| Formula | Space group | Case | Functional | Remark | Result | measured |
|---|---|---|---|---|---|---|
| B1 gallium(III) nitride(001) slab | - | 8.4 Å thin film | PBEsol | - | calculated band gap 0.31 eV | bulk GaN (wurtzite, P63mc): band gap 3.39 eV (298 K) |
| monoclinic S3 Se3 Sn2 V1 | No. 8 | - | r²SCAN+rVV10 | - | density of electronic states g(E) within roughly 0.2 eV on either side of the Fermi level 0.272 states/eV per atom; spin polarisation of the electronic states near the Fermi level 70.02 %; maximum local spin moment 1.294 μB | - |
| NiCu2Al3 | P2/m | Co substituting for Ni, 1 in 4 | PBE | - | substitutional energy 0.05 eV | - |
| orthorhombic In3 P2 Sb1(010) slab | No. 44 | 6.4 Å thin film | HSE06 | - | electron affinity χ 4.23 eV | - |
| S1 Se10 Sn6 Te1 | - | atomically thin sheet | PBEsol | doubtful | E_vac − E_VBM 5.81 eV | - |
| trigonal Mo1 Si1 Sn1 | No. 153 | tin-site indium (In(Sn)), substituted fraction x = 1/9 | PBEsol | - | substitutional energy 0.12 eV | - |
| indium(III) phosphide(110) slab | - | 4.2 Å thin film | HSE06@PBE | - | calculated band gap 2.38 eV | bulk InP (sphalerite, F-43m): band gap 1.35 eV (at Γ) |
| rhodium metal | - | substitutional gold dopant (Au(Rh)), substituted fraction x = 1/27 | PET-OMAD-S (machine-learned potential) | - | substitutional energy 0.59 eV | - |
| trigonal As1 B3 Bi1 Sb1(11-20) slab | No. 156 | 7.3 Å thin film | PBEsol | - | avg. NN distance rNN 2.145 Å; height difference between the highest and lowest nuclei in the film 6.352 Å; minimum nearest-neighbour distance 2.022 Å | - |
| lithium magnesium nitride | - | thin (101)-oriented layer, approximately 12 Å thick, with Ag on the outermost Li sites | PBEsol | - | electron affinity χ 3.10 eV | - |
| orthorhombic ordered PtGe0.5Si0.5(100) slab | No. 31 | 3.7 Å thin film | PBE | - | avg. NN distance rNN 2.458 Å; height difference between the highest and lowest nuclei in the film 2.995 Å; minimum nearest-neighbour distance 2.417 Å | - |
| zinc-blende Si0.5Ge0.5(110) slab | - | H-terminated 9.8 Å slab | PBE | - | E_vac − E_VBM 4.53 eV | - |
| rhombohedral chromium trichloride | - | chromium-site cobalt (Co(Cr)), substituted fraction x = 1/8 | rVV10 | - | total spin moment per cell 3 μB; maximum local spin moment 2.581 μB | - |
| hexagonal O1 Zr3 | No. 182 | oxygen-site sulfur (S(O)), substituted fraction x = 1/6 | MACE-MPA-0 (machine-learned potential) | - | substitutional energy 3.25 eV | - |
| tetragonal aluminium phosphate | No. 82 | aluminum-site germanium (Ge(Al)), substituted fraction x = 1/5 | r²SCAN+rVV10 | - | total spin moment per cell 1 μB; maximum local spin moment 0.181 μB | - |
| rhombohedral C1 N1 Ta1 Ti1(11-20) slab | No. 160 | 4.6 Å thin film | PET-OMAD-S (machine-learned potential) | - | surface energy γ 3.38 J/m2 | - |
| monoclinic O14 Os3 Sn15 | No. 8 | neutral vacancy on the oxygen sublattice (V(O)) (site 6 of 10), relative to the pure elements, supercell of 32 atoms | PBEsol | - | defect formation energy 3.54 eV | - |
| fcc indium(110) slab | - | 11.8 Å thin film | PBE | doubtful | avg. NN distance rNN 3.295 Å; minimum nearest-neighbour distance 3.264 Å | - |
| antifluorite magnesium germanide | - | germanium-site aluminum (Al(Ge)), substituted fraction x = 1/8 | PBE | doubtful | total spin moment per cell 0.396 μB; maximum local spin moment 0.072 μB | - |
| Pb3S2Se | P-3m1 | - | LAK | doubtful: it includes the strain energy of another functional's geometry | formation energy -0.72 eV per atom | - |
| FeCl2 | R-3m | - | LDA (VWN) | - | density of electronic states g(E) within roughly 0.2 eV on either side of the Fermi level 0.833 states/eV per atom; Fermi velocity averaged over the Fermi surface 1.376 10⁵ m/s; spin polarisation of the electronic states near the Fermi level -100 %; maximum local spin moment 3.491 μB | ordered moment 4.5 μB (CdCl2 type, for Fe, extrapolated to 0 K) |
| ThCr2Si2-type SrCo2P2(101) slab | - | 3.5 Å thin film | PBEsol | doubtful | density of electronic states g(E) within roughly 0.2 eV on either side of the Fermi level 0.709 states/eV per atom; spin polarisation of the electronic states near the Fermi level -43.46 % | - |
| CsRb3PbCl6 | R-3c | - | PET-MAD-S 1.6+D3(BJ) (machine-learned potential) | - | bulk modulus B 17 GPa | - |
| tetragonal magnesium fluoride | - | - | r2SCAN | - | unit cell dimension a 4.622 Å; c lattice constant 3.046 Å | a = 4.62 Å (tP6) |